When an isolated pair of neutral Zn and Cd atoms (lowest electronic state found, relative to the separate atoms) is calculated with scalar-relativistic Hartree-Fock (remark: not checked against measurements), the V(r = 0.8 Å) is 407.8 eV, the V(r = 0.9 Å) is 259.4 eV, the V(r = 1 Å) is 168.3 eV, the V(r = 1.1 Å) is 108.3 eV, the V(r = 1.2 Å) is 69.15 eV and the V(r = 1.3 Å) is 44.77 eV.

When the manganese–nickel neutral-atom pair in isolation (lowest electronic state found, relative to the separated-atom limit) is calculated with scalar-relativistic PBE0 (remark: not checked against measurements), the V(r = 1.2 Å) is 24.61 eV, the V(r = 1.3 Å) is 15.08 eV, the V(r = 1.4 Å) is 8.985 eV, the V(r = 1.5 Å) is 5.064 eV, the V(r = 1.6 Å) is 2.597 eV and the V(r = 1.8 Å) is 0.208 eV.

When the magnesium–indium neutral-atom pair in isolation (lowest electronic state found, relative to the separated-atom limit) is calculated with scalar-relativistic CCSD(T) (remark: not checked against measurements), the V(r = 1.1 Å) is 66.66 eV, the V(r = 1.2 Å) is 43.94 eV, the V(r = 1.3 Å) is 29.82 eV, the V(r = 1.4 Å) is 20.75 eV, the V(r = 1.5 Å) is 14.76 eV and the V(r = 1.6 Å) is 10.67 eV.

We ran scalar-relativistic PBE0 on the gallium–arsenic neutral-atom pair in isolation (lowest electronic state found, relative to the separated-atom limit) (remark: not checked against measurements) and found that its V(r = 0.6 Å) is 898.7 eV, its V(r = 0.7 Å) is 528.7 eV, its V(r = 0.8 Å) is 298.2 eV, its V(r = 0.9 Å) is 172.1 eV, its V(r = 1 Å) is 103.3 eV and its V(r = 1.1 Å) is 63.88 eV.

When the magnesium–titanium neutral-atom pair in isolation (lowest electronic state found, relative to the separated-atom limit) is calculated with scalar-relativistic PBE0 (remark: not checked against measurements), the V(r = 0.45 Å) is 814.5 eV, the V(r = 0.5 Å) is 595.5 eV, the V(r = 0.6 Å) is 343.1 eV, the V(r = 0.7 Å) is 216.7 eV, the V(r = 0.8 Å) is 146.8 eV and the V(r = 0.9 Å) is 101.5 eV.

When the nitrogen–copper neutral-atom pair in isolation (lowest electronic state found, relative to the separated-atom limit) is calculated with scalar-relativistic LDA (remark: not checked against measurements), the V(r = 1.5 Å) is -2.620 eV.

We ran scalar-relativistic PBE0 on the zinc–technetium neutral-atom pair in isolation (lowest electronic state found, relative to the separated-atom limit) (remark: not checked against measurements) and found that its V(r = 2.2 Å) is 0.068 eV and its V(r = 2.4 Å) is -0.435 eV.

We ran scalar-relativistic r2SCAN on the beryllium–barium neutral-atom pair in isolation (lowest electronic state found, relative to the separated-atom limit) (remark: not checked against measurements) and found that its V(r = 1.5 Å) is 9.293 eV, its V(r = 1.6 Å) is 6.578 eV, its V(r = 1.8 Å) is 3.359 eV, its V(r = 2 Å) is 1.531 eV, its V(r = 2.2 Å) is 0.495 eV and its V(r = 2.4 Å) is -0.033 eV.

We ran scalar-relativistic Hartree-Fock on the thallium–bismuth neutral-atom pair in isolation (lowest electronic state found, relative to the separated-atom limit) (remark: not checked against measurements; lacks spin-orbit coupling, which matters here) and found that its V(r = 1.2 Å) is 187.4 eV, its V(r = 1.3 Å) is 122.2 eV, its V(r = 1.4 Å) is 80.45 eV, its V(r = 1.5 Å) is 53.41 eV, its V(r = 1.6 Å) is 35.74 eV and its V(r = 1.8 Å) is 16.36 eV.

We ran scalar-relativistic Hartree-Fock on an isolated pair of neutral Te and Bi atoms (lowest electronic state found, relative to the separate atoms) (remark: not checked against measurements; lacks spin-orbit coupling, which matters here) and found that its V(r = 2 Å) is 6.558 eV, its V(r = 2.2 Å) is 2.170 eV and its V(r = 2.4 Å) is 0.305 eV.

When the boron–germanium neutral-atom pair in isolation (lowest electronic state found, relative to the separated-atom limit) is calculated with scalar-relativistic CCSD(T) (remark: not checked against measurements), the V(r = 0.1 Å) is 11157.8 eV, the V(r = 0.125 Å) is 7735.0 eV, the V(r = 0.15 Å) is 5590.6 eV, the V(r = 0.2 Å) is 3171.3 eV, the V(r = 0.25 Å) is 1966.1 eV and the V(r = 0.3 Å) is 1313.4 eV.

When the helium–bromine neutral-atom pair in isolation (lowest electronic state found, relative to the separated-atom limit) is calculated with scalar-relativistic LDA (remark: not checked against measurements), the V(r = 0.7 Å) is 61.06 eV, the V(r = 0.8 Å) is 37.54 eV, the V(r = 0.9 Å) is 24.18 eV, the V(r = 1 Å) is 16.30 eV, the V(r = 1.1 Å) is 11.09 eV and the V(r = 1.2 Å) is 7.584 eV.

We ran scalar-relativistic PBE0 on the chlorine–iron neutral-atom pair in isolation (lowest electronic state found, relative to the separated-atom limit) (remark: not checked against measurements) and found that its V(r = 0.2 Å) is 8440.9 eV, its V(r = 0.25 Å) is 5307.5 eV, its V(r = 0.3 Å) is 3472.0 eV, its V(r = 0.35 Å) is 2348.7 eV, its V(r = 0.4 Å) is 1630.7 eV and its V(r = 0.45 Å) is 1166.5 eV.

We ran scalar-relativistic LDA on the sodium–titanium neutral-atom pair in isolation (lowest electronic state found, relative to the separated-atom limit) (remark: not checked against measurements) and found that its V(r = 0.9 Å) is 83.28 eV, its V(r = 1 Å) is 56.37 eV, its V(r = 1.1 Å) is 37.17 eV, its V(r = 1.2 Å) is 24.25 eV, its V(r = 1.3 Å) is 15.71 eV and its V(r = 1.4 Å) is 10.06 eV.

When the vanadium–barium neutral-atom pair in isolation (lowest electronic state found, relative to the separated-atom limit) is calculated with scalar-relativistic LDA (remark: not checked against measurements), the V(r = 0.3 Å) is 8022.1 eV, the V(r = 0.35 Å) is 5418.9 eV, the V(r = 0.4 Å) is 3820.8 eV, the V(r = 0.45 Å) is 2759.8 eV, the V(r = 0.5 Å) is 1995.0 eV and the V(r = 0.6 Å) is 1077.1 eV.

We ran scalar-relativistic LDA on the helium–zirconium neutral-atom pair in isolation (lowest electronic state found, relative to the separated-atom limit) (remark: not checked against measurements) and found that its V(r = 0.07 Å) is 9536.0 eV, its V(r = 0.1 Å) is 5577.9 eV, its V(r = 0.125 Å) is 3868.3 eV, its V(r = 0.15 Å) is 2803.8 eV, its V(r = 0.2 Å) is 1625.2 eV and its V(r = 0.25 Å) is 1045.6 eV.

When the nitrogen–manganese neutral-atom pair in isolation (lowest electronic state found, relative to the separated-atom limit) is calculated with scalar-relativistic PBE0 (remark: not checked against measurements), the V(r = 0.125 Å) is 8680.1 eV, the V(r = 0.15 Å) is 6326.4 eV, the V(r = 0.2 Å) is 3626.7 eV, the V(r = 0.25 Å) is 2237.9 eV, the V(r = 0.3 Å) is 1471.3 eV and the V(r = 0.35 Å) is 1020.1 eV.

We ran scalar-relativistic LDA on the boron–tungsten neutral-atom pair in isolation (lowest electronic state found, relative to the separated-atom limit) (remark: not checked against measurements) and found that its V(r = 0.15 Å) is 10797.6 eV, its V(r = 0.2 Å) is 5941.2 eV, its V(r = 0.25 Å) is 3609.3 eV, its V(r = 0.3 Å) is 2352.0 eV, its V(r = 0.35 Å) is 1594.2 eV and its V(r = 0.4 Å) is 1107.2 eV.

When the rhodium–silver neutral-atom pair in isolation (lowest electronic state found, relative to the separated-atom limit) is calculated with scalar-relativistic CCSD(T) (remark: not checked against measurements), the V(r = 1 Å) is 215.3 eV, the V(r = 1.1 Å) is 138.8 eV, the V(r = 1.2 Å) is 90.15 eV, the V(r = 1.3 Å) is 58.49 eV, the V(r = 1.4 Å) is 37.04 eV and the V(r = 1.5 Å) is 23.44 eV.

When the rubidium–osmium neutral-atom pair in isolation (lowest electronic state found, relative to the separated-atom limit) is calculated with scalar-relativistic r2SCAN (remark: not checked against measurements; lacks spin-orbit coupling, which matters here), the V(r = 1.1 Å) is 143.6 eV, the V(r = 1.2 Å) is 91.33 eV, the V(r = 1.3 Å) is 58.58 eV, the V(r = 1.4 Å) is 37.68 eV, the V(r = 1.5 Å) is 24.01 eV and the V(r = 1.6 Å) is 14.95 eV.

When the silicon–rubidium neutral-atom pair in isolation (lowest electronic state found, relative to the separated-atom limit) is calculated with scalar-relativistic r2SCAN (remark: not checked against measurements), the V(r = 1.8 Å) is 5.493 eV, the V(r = 2 Å) is 2.592 eV, the V(r = 2.2 Å) is 1.039 eV, the V(r = 2.4 Å) is -0.312 eV and the V(r = 2.6 Å) is -1.116 eV.

We ran scalar-relativistic ωB97M-V on an isolated pair of neutral Te and W atoms (lowest electronic state found, relative to the separate atoms) (remark: not checked against measurements) and found that its V(r = 0.9 Å) is 470.1 eV and its V(r = 1 Å) is 300.1 eV.

We ran scalar-relativistic MP2 on the xenon–mercury neutral-atom pair in isolation (lowest electronic state found, relative to the separated-atom limit) (remark: not checked against measurements) and found that its V(r = 2.8 Å) is 0.730 eV, its V(r = 3 Å) is 0.360 eV, its V(r = 3.25 Å) is 0.121 eV, its V(r = 3.5 Å) is 0.014 eV and its V(r = 3.75 Å) is -0.028 eV.

When the helium–iodine neutral-atom pair in isolation (lowest electronic state found, relative to the separated-atom limit) is calculated with scalar-relativistic MP2 (remark: not checked against measurements), the V(r = 0.8 Å) is 62.50 eV, the V(r = 0.9 Å) is 40.06 eV, the V(r = 1 Å) is 26.43 eV, the V(r = 1.1 Å) is 18.01 eV, the V(r = 1.2 Å) is 12.59 eV and the V(r = 1.3 Å) is 8.952 eV.

We ran scalar-relativistic LDA on the chlorine–calcium neutral-atom pair in isolation (lowest electronic state found, relative to the separated-atom limit) (remark: not checked against measurements) and found that its V(r = 0.45 Å) is 1041.8 eV, its V(r = 0.5 Å) is 786.0 eV, its V(r = 0.6 Å) is 478.3 eV, its V(r = 0.7 Å) is 312.0 eV, its V(r = 0.8 Å) is 201.5 eV and its V(r = 0.9 Å) is 127.1 eV.

We ran scalar-relativistic MP2 on the gallium–indium neutral-atom pair in isolation (lowest electronic state found, relative to the separated-atom limit) (remark: not checked against measurements) and found that its V(r = 2.4 Å) is -0.999 eV.

We ran scalar-relativistic Hartree-Fock on an isolated pair of neutral Ru and I atoms (lowest electronic state found, relative to the separate atoms) (remark: not checked against measurements) and found that its V(r = 0.8 Å) is 663.5 eV, its V(r = 0.9 Å) is 422.0 eV, its V(r = 1 Å) is 275.1 eV, its V(r = 1.1 Å) is 181.6 eV, its V(r = 1.2 Å) is 120.6 eV and its V(r = 1.3 Å) is 79.92 eV.

When the sodium–gold neutral-atom pair in isolation (lowest electronic state found, relative to the separated-atom limit) is calculated with scalar-relativistic MP2 (remark: not checked against measurements; less sure, as one determinant describes the pair poorly), the V(r = 1.3 Å) is 28.92 eV.

When an isolated pair of neutral Ni and Zr atoms (lowest electronic state found, relative to the separate atoms) is calculated with scalar-relativistic MP2 (remark: not checked against measurements), the V(r = 0.7 Å) is 538.4 eV, the V(r = 0.8 Å) is 298.8 eV and the V(r = 1.2 Å) is 33.97 eV.

When an isolated pair of neutral F and Pt atoms (lowest electronic state found, relative to the separate atoms) is calculated with scalar-relativistic MP2 (remark: not checked against measurements), the V(r = 0.6 Å) is 566.7 eV and the V(r = 0.7 Å) is 318.3 eV.

When the helium–platinum neutral-atom pair in isolation (lowest electronic state found, relative to the separated-atom limit) is calculated with scalar-relativistic CCSD(T) (remark: not checked against measurements; lacks spin-orbit coupling, which matters here), the V(r = 1.2 Å) is 4.783 eV, the V(r = 1.3 Å) is 2.567 eV, the V(r = 1.4 Å) is 1.356 eV, the V(r = 1.5 Å) is 0.725 eV, the V(r = 1.6 Å) is 0.422 eV and the V(r = 1.8 Å) is 0.265 eV.

When the sodium–platinum neutral-atom pair in isolation (lowest electronic state found, relative to the separated-atom limit) is calculated with scalar-relativistic r2SCAN (remark: not checked against measurements), the V(r = 0.25 Å) is 8170.2 eV, the V(r = 0.3 Å) is 5218.6 eV, the V(r = 0.35 Å) is 3501.5 eV, the V(r = 0.4 Å) is 2445.0 eV, the V(r = 0.45 Å) is 1750.6 eV and the V(r = 0.5 Å) is 1272.4 eV.